Calculated properties

Q: What does r²SCAN give for ZnIn2GeN4 [Pmn21, orthorhombic]?
A: The net magnetic moment μ is 0.00 μ_B/atom.

Task: estimate the r²SCAN result for Ni2Pd7Sb [C2/m, monoclinic] (remark: the magnetic order is undecided).
Answer: net magnetic moment μ 0.29 μ_B/atom

Q: What does PBEsol give for MoCo [P21/m] (remark: the magnetic order is undecided)?
A: The net magnetic moment μ is 0.00 μ_B/atom.

Q: What does r²SCAN give for ScNi2Pd4 [Pmma, orthorhombic] (remark: the magnetic order is undecided)?
A: The net magnetic moment μ is 0.22 μ_B/atom.

Q: What does r2SCAN+rVV10 give for RhVS3 [P21/m]?
A: The net magnetic moment μ is 0.00 μ_B/atom.

Q: What does r²SCAN give for Y2CrZrO6 [P21/c, monoclinic]?
A: The net magnetic moment μ is 0.00 μ_B/atom.

Task: estimate the r²SCAN result for Co13Ir2Pd2B2 [P2/m, monoclinic].
Answer: net magnetic moment μ 1.39 μ_B/atom

Q: What does PBEsol give for LaPaB8 [P42/mnm, tetragonal]?
A: The net magnetic moment μ is 0.00 μ_B/atom.

Task: estimate the r²SCAN result for AlTe [R3m, rhombohedral].
Answer: net magnetic moment μ 0.00 μ_B/atom

Q: What does r²SCAN give for Mg3ScN3 [P63/mmc]?
A: The net magnetic moment μ is 0.00 μ_B/atom.

Task: estimate the r²SCAN result for Y4AgGa3 [Imm2, orthorhombic].
Answer: net magnetic moment μ 0.06 μ_B/atom

Q: What does r²SCAN give for CaFeIn3O4 [R-3m] (remark: the magnetic order is undecided)?
A: The net magnetic moment μ is 0.00 μ_B/atom.